crystal, space group, system, method, result
Cd2Ga2S5, C2, -, r2SCAN meta-GGA, formation energy -0.82 eV/atom
MgSiO3 post-perovskite, Cmcm, (111) surface, r2SCAN meta-GGA, surface energy 1.12 J/m2
Pb16PdZr3Ti12O48, P4mm, -, r2SCANh, calculated band gap with spin-orbit coupling 1.90 eV; density 8.03 g/cm³
IrCu, C2/m, -, r2SCAN meta-GGA, magnetic moment 0.00 μB/atom
aluminum diboride, P6/mmm, compare: mixture, PBEsol against the same mixture relaxed again, energy in PBEsol above the mixture of its competing phases 2 meV per atom
Mg4Hf4Zr8N16H, I4mm, -, r2SCAN meta-GGA, density 7.84 g/cm³; cohesive energy 6.44 eV/atom; states at Fermi level 0.174 per eV per atom
TiSi5N8, Pm, -, r2SCAN meta-GGA, density 3.26 g/cm³; energy above competing phases 83 meV/atom; cohesive energy 6.00 eV/atom
ordered Mg0.5Cd0.25Zn0.25Te, P-42m, -, HSE06 hybrid DFT, calculated band gap 2.45 eV
YAg5Te4, P2/c, -, r2SCAN+rVV10, volume 25.8 Å³/atom
CsTlZnB2O5, P-1, -, r2SCAN meta-GGA, mean surface energy of the equilibrium shape 0.19 J/m²; share of the equilibrium shape on its main form of face 54 %; flatness of the equilibrium shape 2.28; elongation of the equilibrium shape 1.81; sphericity of the equilibrium shape 0.71; formation energy of a 5 nm particle -2.031 eV per atom
Rh5AgSn2, C2/m, -, r2SCAN meta-GGA, shear modulus 68 GPa; Young's modulus 184 GPa
Mg24Zn7TiS32, Pm-3m, -, DFT (PBEsol), density 3.21 g/cm³; energy above competing phases 83 meV/atom; states at Fermi level 0.20 per eV per atom